With r2SCAN + Landauer transport, we obtain for H at the Σ9 (114)[1-10] symmetric tilt grain boundary in bcc W (interstitial, 2.35 solute atoms per nm²) (remark: this method missed its lab check on pure metals' clean boundaries; may not be converged) an added area-specific resistance vs. the undoped boundary of -0.010 fΩ m², an area-normalized resistance of 1.32 fΩ m², an average electron reflection coefficient of 53.4 % and an area-normalized Landauer conductance of 0.4055 ×10¹⁵ S/m². Calculations on Cu at the Σ9 (221)[1-10] symmetric tilt grain boundary in fcc Ir (substituting for Ir, 1.13 solute atoms per nm²) with LAK + Landauer transport (remark: the same calculation in r2SCAN missed its lab check on pure metals' clean boundaries; may not be converged) yield an added area-specific resistance vs. the undoped boundary of 0.012 fΩ m², an area-normalized resistance of 0.687 fΩ m², an average electron reflection coefficient of 56.9 % and an area-normalized Landauer conductance of 0.8293 ×10¹⁵ S/m².